Crystal, Case, Method, Remark, Result
reaction Mo(C6H6)2* → Mo(cyclo[CCHCHCHCHCH])(C6H6)* + H* on Mo(110) precovered with 1.1 C6H6 per nm², 1.75 nm² surface supercell, harmonic transition-state theory on r2SCAN+rVV10//rev-vdW-DF2, "the same calculation in rev-vdW-DF2 missed its lab check on clean surfaces' barriers; any barrier to entering the layer is left out; may be too fast, as any rise to the separated fragments isn't counted", "log10(s_r) at 300 °C, with s_r the reactive sticking coefficient without blocking by the layer 0.0"
reaction Ru(chd)(CO)3* → Ru(cyclo[CH2CHCHCHCHCH])(CO)3* + H* on Ru(0001) precovered with 7.5 NH per nm², "1.59 nm² cell, chd: 1,3-cyclohexadiene", harmonic transition-state theory on RPBE//rev-vdW-DF2, "a lower path, on which other bonds change too, may exist; may be too fast, as any rise to the separated fragments isn't counted", "log10(s_r) at 300 °C, with s_r the reactive sticking coefficient without blocking by the layer -26.5"
the reaction Rh(cod)(Cp)* → Rh(cod)* + (Cp)* on Rh(111) precovered with 5.1 O per nm², "1.57 nm² cell, cod: 1,5-cyclooctadiene", harmonic transition-state theory on rev-vdW-DF2, "this method missed its lab check on clean surfaces' barriers; any barrier to entering the layer is left out; the saddle is mainly another motion than the bond's breaking; may be too fast, as any rise to the separated fragments isn't counted", "log10(s_r) at 300 °C, with s_r the reactive sticking coefficient without blocking by the layer 0.0"
Al(C2H5)3* → Al(C2H5)2* + C2H5* on Al-terminated θ-CuAl2(001) with 21.9 preadsorbed Cu atoms per nm², 1.46 nm² surface supercell, harmonic transition-state theory on r2SCAN+rVV10//rev-vdW-DF2, "the same calculation in rev-vdW-DF2 missed its lab check on clean surfaces' barriers; the layer has a lower arrangement that the search missed; the surface itself rearranges; counts from the reactant's rearranged layer; the layer is metastable; may be too fast, as any rise to the separated fragments isn't counted", log10 of the reactive sticking coefficient at 300 °C 0.0